Within r2SCAN meta-GGA, Cu3Ag2Sn in Amm2 (+1.2% uniaxial strain along [100]) is found to have a density of states N(E) averaged over approximately EF ± 0.2 eV of 0.289 states/eV per atom, an E(ε) − E(0) of 0.524 meV/atom and a uniaxial tensile stress (negative in compression) of 0.746 GPa.
Within r2SCAN+rVV10, the W-Ru-Co compound W2Ru5Co in Amm2 (remark: doubtful: the average over energy may be far from the value at the Fermi level itself, and can even change the other way) is found to have a density of states N(E) averaged over approximately EF ± 0.2 eV of 0.828 states/eV per atom.
Ag3Pd2Sn in C2 (at 10 GPa) was studied in r2SCAN+SOC, where its density of states N(E) averaged over approximately EF ± 0.2 eV equals 0.307 states/eV per atom.
Within rev-vdW-DF2, SbSe2 in P6_3/mmc is found to have a density of states N(E) averaged over approximately EF ± 0.2 eV of 0.613 states/eV per atom and an energy relative to the C2/m phase of 212.7 meV/atom.
Ta2W3Mo4 in P-3m1 was studied in PBEsol+SOC, where its density of states N(E) averaged over approximately EF ± 0.2 eV equals 0.438 states/eV per atom.
AgCu2Cl4 in P-42m (at 4 GPa) was studied in LAK (remark: doubtful: the average over energy may be far from the value at the Fermi level itself, and can even change the other way), where its density of states N(E) averaged over approximately EF ± 0.2 eV equals 0.980 states/eV per atom.
the Mg-Ag-Zn compound MgAg2Zn in P4/mmm was studied in DFT-LDA, where its density of states N(E) averaged over approximately EF ± 0.2 eV equals 0.246 states/eV per atom.
the Mg-Ir compound MgIr8 in I4/mmm was studied in SCAN+rVV10, where its density of states N(E) averaged over approximately EF ± 0.2 eV equals 0.914 states/eV per atom.
Within r2SCAN meta-GGA, the La-Pd-Bi compound LaPd6Bi in P4/mmm is found to have a density of states N(E) averaged over approximately EF ± 0.2 eV of 0.294 states/eV per atom, a Voigt–Reuss–Hill shear modulus of 43.39 GPa, a VRH-averaged elastic modulus E of 117.1 GPa, an elastic stiffness coefficient c11 of 180.3 GPa, an elastic stiffness coefficient c12 of 97.84 GPa and an elastic stiffness coefficient c13 of 108.5 GPa.
Within SCAN, the Li-Cu compound Li8Cu in I4/mmm is found to have a density of states N(E) averaged over approximately EF ± 0.2 eV of 0.442 states/eV per atom.
Within DFT-LDA, the Co-Ni-Cu compound Co3NiCu2 in Amm2 is found to have a density of states N(E) averaged over approximately EF ± 0.2 eV of 1.284 states/eV per atom, a spin polarization near the Fermi level of -70.45 % and a highest spin moment of any atom of 1.553 μ_B.
Sc4NbP5 (scandium niobium phosphide) in Immm was studied in HSE06 hybrid DFT, where its density of states N(E) averaged over approximately EF ± 0.2 eV equals 0.183 states/eV per atom.
Within DFT-LDA, AlBiS (aluminum bismuth sulfide) in Cmc2_1 is found to have a density of states N(E) averaged over approximately EF ± 0.2 eV of 0.136 states/eV per atom.
Within BEEF-vdW, the Re-Mn-Ga compound ReMn2Ga in Fm-3m (remark: doubtful: the average over energy may be far from the value at the Fermi level itself, and can even change the other way) is found to have a density of states N(E) averaged over approximately EF ± 0.2 eV of 0.690 states/eV per atom.
the Ti-Ta-Mo compound TiTa2Mo in F-43m was studied in DFT (PBEsol), where its density of states N(E) averaged over approximately EF ± 0.2 eV equals 1.452 states/eV per atom, its mean carrier speed at the Fermi energy equals 4.683 10⁵ m/s, its Voigt–Reuss–Hill shear modulus equals 52.22 GPa, its VRH-averaged elastic modulus E equals 144.0 GPa, its energy relative to the Immm phase equals 57.85 meV/atom and its Poisson's ratio (Hill) equals 0.378.
the In-Cu compound In2Cu in P-3m1 was studied in DFT (PBEsol), where its density of states N(E) averaged over approximately EF ± 0.2 eV equals 0.375 states/eV per atom.
the Rh-Al compound Rh7Al in Fm-3m ((001) biaxial strain, ε = -0.75%) was studied in DFT-LDA, where its density of states N(E) averaged over approximately EF ± 0.2 eV equals 0.983 states/eV per atom.
the Ni-Pd-Sn compound Ni2Pd2Sn3 in Amm2 (at the lattice parameters of Ni2Cu2Sn3) was studied in DFT-LDA, where its density of states N(E) averaged over approximately EF ± 0.2 eV equals 0.524 states/eV per atom.
LaPRu2Si in I4mm was studied in TASK, where its density of states N(E) averaged over approximately EF ± 0.2 eV equals 0.380 states/eV per atom.
the Ru-Cu-Al compound RuCuAl4 in P4/mmm ((001) biaxial strain, ε = +0.75%) was studied in WC, where its density of states N(E) averaged over approximately EF ± 0.2 eV equals 0.453 states/eV per atom.
the Co-Pd-Pt compound Co4PdPt in Cm (at the lattice parameters of Co4PdNi) was studied in HSE06 hybrid DFT, where its density of states N(E) averaged over approximately EF ± 0.2 eV equals 0.331 states/eV per atom, its spin polarization near the Fermi level equals -36.34 % and its highest spin moment of any atom equals 2.112 μ_B.
WMo2Te6 (tungsten molybdenum telluride) in C2/m ((001) biaxial strain, ε = -1.2%) was studied in HISS (remark: doubtful: the average over energy may be far from the value at the Fermi level itself, and can even change the other way), where its density of states N(E) averaged over approximately EF ± 0.2 eV equals 0.385 states/eV per atom.
the Nb-Fe compound Nb2Fe7 in Fmmm was studied in OFR2, where its density of states N(E) averaged over approximately EF ± 0.2 eV equals 0.798 states/eV per atom, its spin polarization near the Fermi level equals -10.11 % and its highest spin moment of any atom equals 2.105 μ_B.
Within HISS, LuAgP2 (lutetium silver phosphide) in P4/nmm is found to have a density of states N(E) averaged over approximately EF ± 0.2 eV of 0.138 states/eV per atom.
the Mg-Ta-Ag compound Mg4TaAg5 in P4/mmm was studied in N12-SX, where its density of states N(E) averaged over approximately EF ± 0.2 eV equals 0.299 states/eV per atom.
the Fe-Co-Rh compound Fe5CoRh2 in I4/mmm was studied in DFT (PBEsol), where its density of states N(E) averaged over approximately EF ± 0.2 eV equals 0.669 states/eV per atom, its spin polarization near the Fermi level equals -52.26 % and its highest spin moment of any atom equals 2.890 μ_B.
Within r2SCAN meta-GGA, V2IrNi2Si4 (vanadium iridium nickel silicide) in P3m1 (uniaxial [0001] strain of +2%, laterally clamped) is found to have a density of states N(E) averaged over approximately EF ± 0.2 eV of 0.370 states/eV per atom, a spin polarization near the Fermi level of 38.51 % and a highest spin moment of any atom of 1.159 μ_B.
Within DFT (PBEsol), the Ti-Zn-In compound Ti3ZnIn2 in P4/mmm is found to have a density of states N(E) averaged over approximately EF ± 0.2 eV of 0.955 states/eV per atom, a Voigt–Reuss–Hill shear modulus of 57.31 GPa, a VRH-averaged elastic modulus E of 147.1 GPa, an elastic stiffness coefficient c11 of 172.2 GPa, an elastic stiffness coefficient c12 of 75.76 GPa and an elastic stiffness coefficient c13 of 92.69 GPa.
the Au-Pd compound Au3Pd7 in C2/m was studied in HSE06 hybrid DFT, where its density of states N(E) averaged over approximately EF ± 0.2 eV equals 0.646 states/eV per atom.
the Pt-Au compound PtAu5 in P-62m (uniaxial strain ε = -3% along [1-100]) was studied in DFT-LDA, where its density of states N(E) averaged over approximately EF ± 0.2 eV equals 0.334 states/eV per atom.
Ca2Ti2O5 (calcium titanium oxide) in P4/mmm (at the lattice parameters of Sr2Ti2O5) was studied in r2SCAN meta-GGA, where its density of states N(E) averaged over approximately EF ± 0.2 eV equals 0.341 states/eV per atom, its Voigt–Reuss–Hill shear modulus equals 59.30 GPa, its VRH-averaged elastic modulus E equals 151.2 GPa, its elastic stiffness coefficient c11 equals 243.8 GPa, its elastic stiffness coefficient c12 equals 150.1 GPa and its elastic stiffness coefficient c13 equals 47.46 GPa.
CoCuAl in P3m1 was studied in DFT (PBEsol), where its density of states N(E) averaged over approximately EF ± 0.2 eV equals 0.682 states/eV per atom, its spin polarization near the Fermi level equals -39.92 %, its Voigt–Reuss–Hill shear modulus equals 63.63 GPa, its VRH-averaged elastic modulus E equals 166.4 GPa, its elastic stiffness coefficient c11 equals 229.8 GPa and its elastic stiffness coefficient c12 equals 114.4 GPa.